{"compound": "K2NaZnF6", "system": "thin film exposing the (110) face, thickness ≈ 9 Å", "method": "BEEF-vdW", "work function Φ [eV]": 7.95}
{"compound": "(101) tetragonal Ti2Cr surface", "space_group": "I4/mmm, No. 139", "system": "14.5 Å thick", "method": "r2SCAN meta-GGA", "surface energy σ [J m-2]": 2.50}
{"compound": "Nb3Se5", "space_group": "P1", "system": "Cl substituting for Se (site 4 of 10), 1 in 30", "method": "HSE06 hybrid DFT", "remark": "doubtful: it includes the strain energy of another functional's geometry", "substitution energy [eV]": 0.70}
{"compound": "monoclinic Ca3Mg7Ag4", "space_group": "C2/m, No. 12", "system": "substitutional lead impurity at the magnesium site (site 4 of 4), sublattice concentration 1/21", "method": "GGA-PBEsol", "substitution energy [eV]": -0.30}
{"compound": "Pt2TeSCl4", "space_group": "P1", "method": "rev-vdW-DF2", "electron effective mass [m_e]": 0.81}
{"compound": "orthorhombic Mg2Mn2Te3Se", "space_group": "Fmm2, No. 42", "method": "PBEsol+DMFT", "remark": "not the ground state", "largest long-lived d-shell local moment in the paramagnetic state [Bohr magnetons]": 4.802, "instantaneous d-shell moment (maximum over sites) [Bohr magnetons]": 4.822}
{"compound": "(100) tetragonal NaLiTe surface", "space_group": "P4/nmm, No. 129", "system": "13.4 Å thick", "method": "GW (G0W0@r2SCAN)", "calculated energy band gap [eV]": 3.87}
{"compound": "cubic Cs2LiAlCl6", "space_group": "Fm-3m, No. 225", "method": "r2SCAN meta-GGA", "calculated widest DOS gap near the Fermi level E_F [eV]": 4.768, "calculated energy gap between occupied and unoccupied states [eV]": 4.768}